Ca2SnBr6 (R-3m) by r²SCAN+rVV10 => mean net atomic charge of Ca from Bader analysis 1.56 e, mean net atomic charge of Sn from Bader analysis 1.17 e, mean net atomic charge of Br from Bader analysis -0.72 e